Simulation summary

We ran r2SCAN meta-GGA on the Pa$_{2}$Co$_{6}$B(110) surface (space group Fm$\bar{3}$m) and found that its surface energy is 2.23 J/m2.
We ran r2SCAN meta-GGA on the (100) surface of Fe3Co (space group P4/mmm) and found that its surface energy is 2.66 J/m2.